First-principles data

Task: estimate the r²SCAN+rVV10 result for the GaS/GaS bilayer at 0° twist with its top layer translated halfway from AbbA BccB to AbbA CaaC registry (site order bottom to top, uppercase = anion, symmetric double-gate doping, Tel = 300 K, fixed ions) (remark: not checked against measurements).
Answer: electronic free energy relative to AbbA BccB stacking with 3×10¹³ electrons per cm² 13.26 meV per unit cell